[hybrid DFT (HSE06)] Mg3Pb4S3Se4 in Cm, monoclinic, As_Se defect (site 4 of 4), 1 out of 12: calculated largest E_g near the Fermi energy = 0.500 eV, calculated HOMO-LUMO gap = 0.000 eV
[SOGGA] ordered Cd0.5Zn0.5Te in Pmc21, orthorhombic: atomic volume = 30.6 A^3/atom
[HSE12] ordered Sn0.125Ge0.75Si0.125 in Cm, monoclinic: electronic density of states near the Fermi level (within about 0.4 eV) = 0.013 states/eV per atom
[PET-OMat-S (machine-learned potential)] CaPb4Te4Se in I4/m, tetragonal: atomic volume = 33.9 A^3/atom
[DFT-PBEsol] Ti3Rh6Sn2Ge in Immm, orthorhombic: B_0 = 209 GPa
[DFT-PBEsol] Cr4AgZnS8 in F-43m, cubic: B_0 = 98 GPa
[vdW-DF2] ordered YTe0.5S0.5(11-20) surface in P63/mmc, hexagonal, 6.0-Å-thick slab (remark: doubtful: it includes the strain energy of another functional's geometry): specific surface energy = 0.81 J/m^2
[DD-r2SCANH] RbSO4F in P-1, triclinic, P_S defect, P doping level: 16.7%: calculated HOMO-LUMO gap = 5.256 eV, total spin magnetic moment of the cell = 1 Bohr magnetons, largest local spin magnetic moment μ_spin = 0.464 Bohr magnetons
[DFT (r2SCAN)] YbIr2 in Fd-3m, Sc substituting for Yb, 1 in 8: a = 7.464 Å, mean distance between the dopant and its 16 nearest neighbours = 3.081 Å, relative change in mean atomic volume = -0.258 %
[r2SCANh] ordered Cd0.75Zn0.25S0.75Se0.25 in Amm2, orthorhombic, S_Se (q = 0) defect, supercell of 32 atoms: calculated largest E_g near the Fermi energy = 1.938 eV, calculated HOMO-LUMO gap = 1.938 eV
[WC] pyrite-type ruthenia, Br_O defect, 1 out of 16 (remark: doubtful: it includes the strain energy of another functional's geometry): energy of substitution = 4.72 eV
[DFT (r2SCAN)] TiTaWMo in F-43m, neutral Mo vacancy, 32-atom cell: mean radial shift ⟨Δr⟩ of the defect's first neighbours (negative if inward) = -0.053 Å, largest host-atom relaxation distance = 0.065 Å